First-principles data

Compound & Symmetry & System & measured & Theory & Remark & Electron affinity [eV] \\
\hline
orthorhombic SrO$_3$ & Aea2 & (010) face, 12.9-Å-thick slab & - & LDA & - & 2.19 \\
monoclinic Cd$_5$S$_2$Se$_3$ & C2 & (100) face, 9.5-Å-thick slab & - & PBEsol & - & 4.72 \\
monoclinic HfPtS$_3$Se & Pm & nanosheet, 2-layer & - & rVV10 & doubtful & 5.65 \\
orthorhombic ZnSiO$_3$ & Pnc2 & (010) face, 14.4-Å-thick slab & - & r2SCAN & - & 3.52 \\
monoclinic Ge$_5$Si & P2$_1$/m & (010) face, 4.0 Å layer with hydrogen surface passivation & - & LDA & - & 3.18 \\
trigonal BaSn$_2$Te$_3$ & P$\bar{3}$m1 & (10$\bar{1}$0) face, 15.9-Å-thick slab & - & PBEsol & - & 3.87 \\
orthorhombic GaTaO$_4$ & Pbcn & (010) face, 17.4-Å-thick slab & - & mBEEF & - & 3.92 \\
orthorhombic CaSn$_2$Te$_3$ & Immm & (001) face, 13.4-Å-thick slab & - & HSE06 & - & 4.38 \\
B3N2P & I-4m2 & (100) surface, 6.9 Å film & - & HSE06 & - & 4.19 \\
tetragonal Pb$_3$SnSe$_4$ & I4/mmm & (100) face, 12.1-Å-thick slab & - & r2SCAN & - & 3.25 \\
rhombohedral CdAlSbSe & R3m & (11$\bar{2}$0) face, 15.2-Å-thick slab & - & mBEEF & - & 4.07 \\
BaO & P63/mmc & (10-10) surface, 7.8 Å film & BaO (Fm-3m): electron affinity 1 eV (single crystal, approximate value, optical) & HSE06 & - & 0.88 \\